Simulation summary

Formula	Space group	Theory	Result
hexagonal LaSi₁₀	P6₃/mmc, #194	r2SCAN	Si–Si nearest-neighbor distance 2.37 Å; shortest La–Si distance 3.16 Å
trigonal Rb₃Cu₂NiF₉	P3̄m1, #164	r2SCAN+U	shortest Cu–F distance 2.03 Å; shortest Ni–F distance 2.03 Å; shortest Rb–F distance 2.87 Å
hexagonal LaCo₃Si₂	P6/mmm, #191	r2SCAN	shortest Co–Si distance 2.31 Å; shortest La–Si distance 3.09 Å
monoclinic CsCuNiCl₆	C2, #5	r2SCAN+U+rVV10	shortest Cu–Cl distance 2.20 Å; shortest Ni–Cl distance 2.32 Å; shortest Cs–Cl distance 3.39 Å